Simulation summary

According to hybrid DFT (HSE06), Sn$_3$CdCu$_2$S$_8$ in No. 166 has a computed E$_g$^dir of 1.68 eV.
At the DFT (r2SCAN) level, Al$_7$ScN$_8$ in No. 8 shows a modulus of rigidity (G) of 109 GPa and a tensile modulus of 276 GPa.
At the DFT (r2SCAN) level, LaSrNaF$_6$ in No. 143 shows a bulk elastic modulus of 71 GPa.
According to G0W0 from r2SCAN, with spin-orbit coupling where it matters, averaged at 300 K, over all directions, Ca3BiI3 in Pm-3m has an avg. m$_h$* at the G0W0 level of 0.404 m0.
At the DFT (r2SCAN) level, Cd$_2$MgTb$_3$ in No. 65 shows an atomic volume of 26.5 Å³/atom.
According to DFT (r2SCAN), the (11-20) facet of IrBa$_3$ in No. 193 has an electron work function of 2.31 eV.
At the r2SCAN with the gap of HSE06, with independent particles level, Nb$_2$SrBa$_3$O$_9$ in No. 176 shows a largest principal value of the long-wavelength refractive index n$_∞$ of 1.99 and a single-oscillator energy E$_0$ of 9.3 eV.
According to DFT (r2SCAN), zirconium germanate in No. 141 has a total magnetic moment per atom of 0.00 μB/atom.
According to DFT (r2SCAN), Sn$_3$Hg$_3$Dy$_2$ in No. 47 has an electron-phonon resistivity at 300 K of 27.5 μΩ·cm.
At the HSE06+D3 level, SnCdAg$_2$Se$_2$S$_2$ in No. 5 shows a total magnetic moment per atom of 0.00 μB/atom.
At the phonons alone in r2SCAN, at 300 K level, La5Zr3N8 in R-3m shows an electron mean free path λ at 300 K (r2SCAN, with any SOC correction) of 4.8 nm and a resistivity due to electron-phonon scattering at 300 K of 38.35 μΩ·cm.
At the r2SCAN+rVV10 level, the (10-1) facet of In$_4$HgTe$_3$ in No. 13 shows an electron work function of 4.31 eV.
At the the Boltzmann equation for a metal (on r2SCAN's electron-phonon coupling, with PBEsol's spin-orbit correction) level, ScHf in P-6m2 shows an electron mean free path λ at 300 K (r2SCAN, with any SOC correction) of 2.3 nm, a resistivity due to phonon scattering at 300 K, calculated with the r2SCAN functional and any correction for spin-orbit interaction of 57.36 μΩ·cm, a r2SCAN resistivity of a square wire of width 8 nm at 300 K, including any spin-orbit correction of 50.3 μΩ·cm, an electron Drude lifetime τ$_D$ at T = 300 K from r2SCAN, with spin–orbit correction if any of 6.5 fs, a ratio of worst-direction to best-direction resistivity in r2SCAN, after any SOC correction of 1.68 and a lowest principal value of ρ$_e$-ph at 300 K from r2SCAN with any correction for spin-orbit interaction of 41.90 μΩ·cm.
According to DFT (r2SCAN), the (114) facet of Nd$_2$LiS$_3$ in No. 71 has a surface energy σ of 0.73 J m⁻².
According to DFT (r2SCAN), RaSb2O6 in Cmcm has an atomic volume of 13.8 Å³/atom.
According to DFT (r2SCAN), Ni2Co3O8 in C2/m has a bulk elastic modulus of 183 GPa.
According to hybrid DFT (HSE06), RuSb$_{12}$O$_{20}$ in No. 197 has a computed E$_g$^dir of 2.23 eV.
At the r2SCAN+U level, NiNaB$_3$O$_7$ in No. 67 shows a density of 3.75 g/cc and a decomposition energy (negative if stable) of 80 meV atom⁻¹.
According to r2SCAN+rVV10, ScAsS in No. 62 has an atomic volume of 18.0 Å³/atom.
According to r2SCAN+DMFT at 600 K with a fixed double counting, Zn$_2$Fe in No. 139 (double counting: fixed, bands: r2scan, kelvin: 600) has a κ$_e$(600 K) from paramagnetic DMFT of 12.5 W/mK.
According to HSE06 with spin-orbit coupling where it matters, at 300 K, Cd$_2$BaO$_3$ in No. 44 (carriers: electrons) has a HSE06 electron DOS mass of 0.29 m0.
According to r2SCAN with independent particles and HSE06's gap, at long wavelengths, GaBe$_2$CuSe$_4$ in No. 82 has a static birefringence Δn (IPA) of 0.001 and a static refractive index in the independent-particle approximation of 2.53.
According to DFT (r2SCAN), CaTiN2 in P4/nmm has a high-frequency dielectric constant ε$_∞$ (r2SCAN) of 7.41.
According to DFT (r2SCAN), Mo$_2$Ca$_3$O$_7$ in No. 36 has a highest magnetic moment on any atom of 0.87 Bohr magnetons, a μ_0M_s of 0.00 T and a ferromagnetic stabilization energy relative to the lowest competing magnetic order of -117 meV per magnetic atom.
According to r2SCAN+rVV10, Sn$_2$Zn$_3$Mg$_2$ in No. 160 has a computed bandgap energy of 0.00 eV.
According to Boltzmann equation in r2SCAN+rVV10, magnesium indium sulfide in No. 91 (temperature: 300, grain: 50) has a BTE-calculated mean phonon thermal conductivity κ$_{ph}$ at 300 K using the r²SCAN functional of 5.65 W/mK, a κ$_{lat}$ along the lowest-conductivity axis (T = 300 K, BTE, r²SCAN) of 5.38 W/mK, a κ$_L$ anisotropy (max/min) at 300 K from the r²SCAN phonon BTE of 1.15, a mean ratio of phonon line width to phonon frequency at 300 K (DFT-BTE, r2SCAN) of 1.83 %, an off-diagonal fraction κ$_{OD}$/κ$_L$ at 300 K (BTE, r2SCAN) of 5.19 % and a r²SCAN+rVV10 κ$_l$,avg at T = 300 K and grain size d = 50 nm of 1.8 W/mK.
According to DFT (r2SCAN), Zr$_3$Mg$_3$N in No. 227 has an atomic volume of 18.7 Å³/atom.
At the HSE06+D3 level, Pb$_2$SrO$_3$ in No. 62 shows a computed bandgap energy of 2.61 eV.
At the r2SCAN+rVV10 level, GaCdAsS in No. 31 shows a total magnetic moment per atom of 0.00 μB/atom.
According to r2SCAN+U, NbCrBa$_2$O$_6$ in No. 194 has a pressure derivative of the highest zone-centre vibrational frequency of 6.85 cm⁻¹ per GPa, a mode Grüneisen parameter γ$_i$ for the highest zone-centre optical mode of 1.27, a pressure slope dν/dP of the highest-wavenumber Raman band of 5.67 cm⁻¹ per GPa, a lowest Grüneisen coefficient of Brillouin-zone-centre vibrations with frequencies exceeding 50 cm⁻¹ of 0.42, a bulk modulus under hydrostatic pressure of 149 GPa and a frequency of the highest optical mode at q = 0 neglecting LO–TO splitting of 805 cm-1.
According to perturbation theory (r2SCAN), ZnIn2Se4 in I-4 has an AMSET input high-frequency relative permittivity of 6.9.
At the r2SCAN's bands fitted to HSE06's (with spin-orbit coupling) level, SnTiO$_4$ in No. 65 shows a HSE06 band gap of the underlying bands, including spin–orbit coupling of 3.39 eV.